Computed values

Within DFT-r2SCAN, tetragonal PtRh3Ca2Sb4 (space group P-4m2) is found to have a mean Bader charge (Ca) of 1.46 e, a mean Bader charge (Rh) of -0.84 e, a mean Bader charge (Pt) of -0.99 e and a mean Bader charge (Sb) of 0.15 e.

Within r2SCAN+rVV10, orthorhombic Ce2LiRbSe4 (space group Cmcm) is found to have a mean Bader charge (Rb) of 0.81 e, a mean Bader charge (Li) of 0.87 e, a mean Bader charge (Ce) of 1.81 e and a mean Bader charge (Se) of -1.32 e.

Within r2SCAN+rVV10, triclinic Cu3SeI (space group P1) is found to have a mean Bader charge (Cu) of 0.30 e, a mean Bader charge (Se) of -0.56 e and a mean Bader charge (I) of -0.33 e.

Within r2SCAN+rVV10, triclinic C13H11ClF3NO2 (space group P-1) is found to have a mean Bader charge (C) of 0.39 e, a mean Bader charge (H) of 0.07 e, a mean Bader charge (O) of -1.22 e, a mean Bader charge (N) of -1.27 e, a mean Bader charge (Cl) of -0.17 e and a mean Bader charge (F) of -0.68 e.